First-principles data

Q: What does LDA give for Fe3Pt4Cu (space group #123)?
A: The density of electronic states g(E) within roughly 0.4 eV on either side of the Fermi level is 0.802 states/eV per atom, the degree of spin polarisation around EF is -20.31 % and the largest local magnetic moment (spin contribution) is 2.837 μB.

Task: estimate the AM05 result for Ti4BiN2S (space group #187).
Answer: density of electronic states g(E) within roughly 0.4 eV on either side of the Fermi level 0.529 states/eV per atom

Task: estimate the HSE06 result for Ni_Pt (3-fold site) in Pt2Pd4GeSi2 (space group #1) (substituted fraction x = 1/6).
Answer: density of electronic states g(E) within roughly 0.4 eV on either side of the Fermi level 0.166 states/eV per atom

Task: estimate the TM result for SrScP (space group P4/nmm).
Answer: density of electronic states g(E) within roughly 0.4 eV on either side of the Fermi level 0.870 states/eV per atom

Q: What does TM give for a neutral Ba vacancy in Ba2CaTaO6 (space group C2/m) (30-atom cell)?
A: The density of electronic states g(E) within roughly 0.4 eV on either side of the Fermi level is 0.924 states/eV per atom.

Task: estimate the vdW-DF-cx result for neutral Ta_Ti (site 2 of 2) in Ti2Nb3Ta2C7 (space group #8) (42-atom host supercell).
Answer: density of electronic states g(E) within roughly 0.4 eV on either side of the Fermi level 0.336 states/eV per atom

Q: What does BLYP give for Cu5AuSn2 (space group #38)?
A: The density of electronic states g(E) within roughly 0.4 eV on either side of the Fermi level is 0.266 states/eV per atom.

Q: What does HSE06 give for Co2Pt6Cu5Ni3 (space group #5)?
A: The density of electronic states g(E) within roughly 0.4 eV on either side of the Fermi level is 0.285 states/eV per atom, the degree of spin polarisation around EF is -27.10 % and the largest local magnetic moment (spin contribution) is 2.490 μB.

Task: estimate the PBEsol result for Ru_Nb in Nb4O5 (space group #137) (substituted fraction x = 1/16).
Answer: density of electronic states g(E) within roughly 0.4 eV on either side of the Fermi level 0.308 states/eV per atom

Q: What does r²SCAN give for As substituting for Co in MnCo2Ge (space group Fm-3m) (6.25% As)?
A: The density of electronic states g(E) within roughly 0.4 eV on either side of the Fermi level is 0.372 states/eV per atom, the degree of spin polarisation around EF is 35.16 %, the total magnetic moment per cell is 42.14 μB and the largest local magnetic moment (spin contribution) is 3.362 μB.

Q: What does r²SCAN give for Cd substituting for Ni in FePt2Ni (space group P4/mmm) (12.5% Cd)?
A: The density of electronic states g(E) within roughly 0.4 eV on either side of the Fermi level is 0.638 states/eV per atom, the degree of spin polarisation around EF is -59.92 %, the total magnetic moment per cell is 40.21 μB and the largest local magnetic moment (spin contribution) is 3.509 μB.

Task: estimate the HSE06 result for Ga_Pt in PtZn7 (space group #225) (substituted fraction x = 1/4).
Answer: density of electronic states g(E) within roughly 0.4 eV on either side of the Fermi level 0.267 states/eV per atom

Q: What does rVV10 give for neutral Se_Te (site 1 of 4) in Hf3Zr2Se6Te4 (space group #156) (45-atom host supercell)?
A: The density of electronic states g(E) within roughly 0.4 eV on either side of the Fermi level is 0.252 states/eV per atom.

Task: estimate the rSCAN result for Ba4Mg4PbGe3 (space group #107).
Answer: density of electronic states g(E) within roughly 0.4 eV on either side of the Fermi level 0.133 states/eV per atom

Q: What does HISS give for Cd_Ag (next to 8 Ca) in Ca6IrAg5 (space group #12) (substituted fraction x = 1/15)?
A: The density of electronic states g(E) within roughly 0.4 eV on either side of the Fermi level is 0.474 states/eV per atom.

Task: estimate the PBEsol result for neutral Mo_Ta (next to 8 Ta) in Ta7Mo (space group #229) (32-atom host supercell).
Answer: density of electronic states g(E) within roughly 0.4 eV on either side of the Fermi level 1.157 states/eV per atom

Task: estimate the PBEsol result for Bi_V (site 1 of 3) in HfV3O8 (space group #47) (substituted fraction x = 1/9).
Answer: density of electronic states g(E) within roughly 0.4 eV on either side of the Fermi level 0.445 states/eV per atom, degree of spin polarisation around EF 91.43 %, total magnetic moment per cell 7 μB and largest local magnetic moment (spin contribution) 0.995 μB

Task: estimate the HSE06 result for Se_P in HfTiAsP (space group #186) (substituted fraction x = 1/8).
Answer: density of electronic states g(E) within roughly 0.4 eV on either side of the Fermi level 0.256 states/eV per atom

Q: What does r²SCAN give for CuAl7 (space group #225)?
A: The density of electronic states g(E) within roughly 0.4 eV on either side of the Fermi level is 0.344 states/eV per atom.

Task: estimate the PBEsol result for Nb2MoCrN4 (space group #6).
Answer: density of electronic states g(E) within roughly 0.4 eV on either side of the Fermi level 0.370 states/eV per atom and largest local magnetic moment (spin contribution) 1.723 μB

Task: estimate the r2SCAN+rVV10 result for V2NbWTe8 (space group #25).
Answer: density of electronic states g(E) within roughly 0.4 eV on either side of the Fermi level 0.400 states/eV per atom, degree of spin polarisation around EF 17.21 % and largest local magnetic moment (spin contribution) 1.287 μB

Q: What does HSE06 give for Hf3CoGa3 (space group #12)?
A: The density of electronic states g(E) within roughly 0.4 eV on either side of the Fermi level is 0.472 states/eV per atom.

Task: estimate the r2SCAN+D4 result for Sr5Cu3 (space group #69).
Answer: density of electronic states g(E) within roughly 0.4 eV on either side of the Fermi level 0.665 states/eV per atom

Q: What does PBEsol give for neutral Pd_Ti in Sr2TiPd3As4 (space group #115) (40-atom host supercell)?
A: The density of electronic states g(E) within roughly 0.4 eV on either side of the Fermi level is 0.415 states/eV per atom.